Calculated properties

We ran DFT-PBEsol on the band of the Mo-O stretch of O bonded to Mo (one mode per cell) at the reacting site after the step O-MoOCl3* + H2S → O-MoOCl2(SH)* + HCl (earlier: MoOCl4 binds at O-H and loses Cl as HCl) on α-cristobalite SiO2(101) with 4.9 single silanols per nm² (1.6 nm² cell) (remark: such values missed their lab check in r2SCAN+rVV10; the product may have lower forms) and found that its harmonic wavenumber is 1025 cm⁻¹.

We ran harmonic transition-state theory on r2SCAN+rVV10//rev-vdW-DF2 on the reaction Si2H6* → 2 SiH3* on Ru/Si-terminated CsCl-type RuSi(110) precovered with 14.4 Si per nm² (supercell area of 0.97 nm²) (remark: the same calculation in rev-vdW-DF2 missed its lab check on clean surfaces' barriers; the surface itself rearranges) and found that its log10(k_1/s⁻¹), forward step, T = 200 °C is -0.8, its log10(k_1/s⁻¹), forward step, T = 300 °C is 1.4, its log10(k_1/s⁻¹), forward step, T = 400 °C is 3.0, its log10 of the reverse rate constant in s⁻¹ at 300 °C, per site at unit coverages is -3.5 and its log₁₀ of the surface reaction probability per collision from the gas phase at 300 °C is -10.9.